We ran r²SCAN on RbOsV2O8 [P-1] and found that its electron effective mass me* (7° off the b-axis) is 0.63 mₑ and its effective mass of conduction electrons along a direction inclined 7° to the reciprocal lattice vector a* is 5.4 mₑ.
When CuPtF6 [P-1] is calculated with r²SCAN, the me* (9° from [011]) is 7.1 mₑ, the me* (23° from [111̄]) is 15 mₑ and the me* (8° from [11̄0]) is 23 mₑ.
When MnGeO3 [Pmma] is calculated with r²SCAN+U, the me*[010] is 0.30 mₑ, the effective electron mass in the a direction is 0.35 mₑ and the me* along c is 0.40 mₑ.
When RhAs₂O₆ [#12] is calculated with r²SCAN, the me* (18° from [101]) is 0.63 mₑ, the me*[010] is 1.8 mₑ and the me* (14° from [101̄]) is 14 mₑ.